formula, symmetry, method, formation energy [eV/atom]
Cu3ZnF8, Cmmm, SevenNet-l3i5 (machine-learned potential), -1.7